DFT results

Compound & Symmetry & Case & Method & Remark & Result & experiment \\
\hline
CaLu$_2$S$_4$ & I4$_1$/amd & Zn atom occupying a Ca lattice site (Zn$_{Ca}$), substitution level 1/4 & HSE06@PBE & - & calculated largest spacing between adjacent energy levels near the Fermi level 3.498 eV; calculated E$_{gap}$ (HOMO-LUMO) 3.498 eV & - \\
Cd3Zn2S3Se2 & R3m & (11-20) surface, 8.1 Å film & r2SCAN+D3(BJ) & doubtful: it includes the strain energy of another functional's geometry & surface energy γ 0.50 J/m^2 & - \\
(010)-oriented orthorhombic N$_2$SiZn surface & Pna2$_1$ & film 9.4 angstroms in thickness & DFT (LDA) & doubtful: it includes the strain energy of another functional's geometry & surface energy γ 2.57 J/m^2 & - \\
ordered Cd$_{0.5}$Zn$_{0.5}$Te & P$\bar{4}$m2 & neutral missing Cd atom (V$_{Cd}$), 32-atom host supercell & DFT-r2SCAN & - & calculated largest spacing between adjacent energy levels near the Fermi level 1.423 eV; calculated E$_{gap}$ (HOMO-LUMO) 0.000 eV & - \\
Si2SnGeO8 & Cmm2 & - & HSE03 & - & calculated largest spacing between adjacent energy levels near the Fermi level 4.212 eV; calculated E$_{gap}$ (HOMO-LUMO) 4.212 eV & - \\
CoGaHf & P$\bar{6}$2m & - & DFT-PBEsol & - & formation energy -0.61 eV per atom & - \\
(101)-oriented FeMn surface & P4/mmm & film 4.0 angstroms in thickness & DFT-PBEsol & doubtful & surface energy γ 2.85 J/m^2 & - \\
(110)-oriented BCa$_3$N$_3$ surface & P4/mmm & film 12.6 angstroms in thickness & optB88-vdW & - & calculated energy gap 0.84 eV & - \\
Ge3Si3P4As2 & - & S substituting for As (next to 2 Ge and 1 Si) in a sheet, 25% S & DFT-PBEsol & - & thickness t measured between outermost atomic centres 5.136 Å; doped-site bond distance d$_{avg}$, averaged over the 3 nearest neighbours 2.332 Å; areal strain based on area per atom -0.256 % & - \\
(111)-oriented Co surface & Fm$\bar{3}$m & film 8.0 angstroms in thickness & DFT-PBEsol & - & workfunction 5.14 eV & Co (fcc, Fm-3m): work function = 5 eV \\
(11$\bar{2}$0)-oriented wurtzite InSb surface & - & film 6.9 angstroms in thickness & DFT-PBEsol & - & electron affinity χ 4.29 eV & InSb (cubic, F-43m): electron affinity = 4.59 eV \\
Al$_4$CuTi & I4/mmm & - & DFT-PBEsol & - & elastic stiffness c44 57.54 GPa & - \\
(10$\bar{1}$0)-oriented 2H-CSi surface & P6$_3$mc & H-capped slab of thickness 5.4 Å & DFT (LDA) & - & calculated energy gap 3.42 eV & bulk CSi (2H, P63mc): band gap = 3.2 eV \\
(11$\bar{2}$0)-oriented IrRuSi$_4$ surface & R$\bar{3}$m & film 3.8 angstroms in thickness & DFT-PBEsol & - & surface energy γ 1.54 J/m^2 & - \\
SSb$_2$Te$_2$ & R3m & 2D sheet, 1-layer-thick film & DFT (LDA) & doubtful: it includes the strain energy of another functional's geometry & cleaving energy 0.36 J/m^2 & - \\
Hf2Zr4C3N3 & C2/m & - & DFT (LDA) & - & mean bond length at the Zr site for 6-fold coordination 2.296 Å; mean bond length at the Hf site for 6-fold coordination 2.265 Å & - \\